{"formula": "orthorhombic Cl4Fr3K", "sg": "Cmmm", "xc": "DFT (PBEsol)", "one-third of the trace of the high-frequency dielectric tensor": 2.582, "orientationally averaged refractive index in the long-wavelength limit": 1.607}